Computed values

Task: estimate the PBEsol result for the (11-20) surface of Li6AsSb (P-6m2) (6.7 Å film).
Answer: theoretical smallest direct gap 0.905 eV

As measured, Si (Fd-3m) has a smallest direct gap of 3.3 eV (approximate direct optical transition threshold).
Q: What does LDA give for Si (P21/m)?
A: The theoretical smallest direct gap is 0.180 eV.

Task: estimate the r2SCAN result for the (110) surface of monoclinic AlNbO4 (C2/m) (7.2 Å film).
Answer: theoretical smallest direct gap 4.182 eV

Q: What does HSE06@PBE give for a sheet of WMoS3Te (Cm) (1 layer)?
A: The theoretical smallest direct gap is 1.894 eV.